First-principles data

Crystal & Case & Method & Remark & Minimum N–Si bond length [Å] & N-Si bond length (max) [Å] & Distance from surface N to the bonded Si atom of the adsorbate [Å] \\
\hline
bare β-Si3N4(0001) & surface N atom (bonded to 2 Si, and to Si of the adsorbate; 0.2 Å below the adsorbate-free surface's top heavy atom) beside the adsorbed product of the step SiCl3* → SiCl2* + Cl* (earlier: Si2Cl6 dissociates at its bond to SiCl3; SiCl3 = trichlorosilyl), coverage 0.67 per nm² & r2SCAN+rVV10 & the surface is metastable, as it has a lower form; the product may have lower forms & 1.68 & 1.76 & 1.99 \\